Calculated properties

crystal; case; method; remark; result
C2H4 adsorbed on bare hexagonal La2O3(0001); intact molecule, surface coverage 0.83 nm^-2; r2SCAN+rVV10; -; "adsorption-induced deformation energy of the surface 0.02 eV; energy cost of distorting the adsorbate from its free geometry to its adsorbed geometry 0.00 eV; interaction term of the adsorption energy, with adsorbate and surface in their deformed geometries -0.41 eV; E_c^nl contribution to E_ads -0.17 eV; zero-point energy change upon adsorption (ΔZPE) 0.04 eV; highest adsorbate harmonic frequency 3225 1/cm"
ZnEt2 adsorbed on bare zinc-blende ZnS(110); intact molecule, surface coverage 0.82 nm^-2; r2SCAN+rVV10; -; "adsorption-induced deformation energy of the surface 0.36 eV; energy cost of distorting the adsorbate from its free geometry to its adsorbed geometry 0.56 eV; interaction term of the adsorption energy, with adsorbate and surface in their deformed geometries -2.01 eV; E_c^nl contribution to E_ads -0.47 eV"
BCl3 on the fluorinated α-Al2O3 (1-102) face with 8.2 on-top F and 8.2 bridging F per square nanometre; intact molecule, surface coverage 0.82 nm^-2; r2SCAN+rVV10; "the surface is metastable, as it has a lower form; a bond of the surface opens"; "adsorption-induced deformation energy of the surface 0.80 eV; energy cost of distorting the adsorbate from its free geometry to its adsorbed geometry 0.14 eV; interaction term of the adsorption energy, with adsorbate and surface in their deformed geometries -1.65 eV; E_c^nl contribution to E_ads -0.28 eV; zero-point energy change upon adsorption (ΔZPE) 0.03 eV; highest adsorbate harmonic frequency 1075 1/cm"
Hf(NEtMe)4 adsorbed on bare GaN(10-10); intact molecule, surface coverage 0.55 nm^-2; r2SCAN+rVV10; partly dissociated, with a bond stretched by over 18%; "adsorption-induced deformation energy of the surface 0.93 eV; energy cost of distorting the adsorbate from its free geometry to its adsorbed geometry 3.43 eV; interaction term of the adsorption energy, with adsorbate and surface in their deformed geometries -8.93 eV; E_c^nl contribution to E_ads -1.26 eV"
aniline adsorbed on Si(111), with one F on each top Si atom; coverage 0.87 per nm², intact; r2SCAN+rVV10; "the gap nearly closes, so it's sensitive to the cell and method; an idealized termination"; "adsorption-induced deformation energy of the surface 0.09 eV; energy cost of distorting the adsorbate from its free geometry to its adsorbed geometry 0.00 eV; interaction term of the adsorption energy, with adsorbate and surface in their deformed geometries -0.48 eV; E_c^nl contribution to E_ads -0.28 eV"
EtOH adsorbed on GaAs(100)-(2×2), ending in As-S pairs; intact molecule, surface coverage 0.78 nm^-2; r2SCAN+rVV10; -; "adsorption-induced deformation energy of the surface 0.03 eV; energy cost of distorting the adsorbate from its free geometry to its adsorbed geometry 0.01 eV; interaction term of the adsorption energy, with adsorbate and surface in their deformed geometries -0.65 eV; E_c^nl contribution to E_ads -0.24 eV"
CH4 adsorbed on fluorinated wurtzite ZnO(0001), with 5.6 bridging F per nm²; intact molecule, surface coverage 0.92 nm^-2; r2SCAN+rVV10; the slab has an unscreened polarization field; "adsorption-induced deformation energy of the surface 0.01 eV; energy cost of distorting the adsorbate from its free geometry to its adsorbed geometry 0.01 eV; interaction term of the adsorption energy, with adsorbate and surface in their deformed geometries -0.37 eV; E_c^nl contribution to E_ads -0.14 eV; zero-point energy change upon adsorption (ΔZPE) 0.03 eV; highest adsorbate harmonic frequency 3134 1/cm"
WCl5 adsorbed on bare α-quartz SiO2(0001), closed by siloxane bridges; coverage 0.70 per nm², intact; r2SCAN+rVV10; -; "adsorption-induced deformation energy of the surface 0.00 eV; energy cost of distorting the adsorbate from its free geometry to its adsorbed geometry 0.01 eV; interaction term of the adsorption energy, with adsorbate and surface in their deformed geometries -0.43 eV; E_c^nl contribution to E_ads -0.32 eV; zero-point energy change upon adsorption (ΔZPE) 0.01 eV; highest adsorbate harmonic frequency 419 1/cm"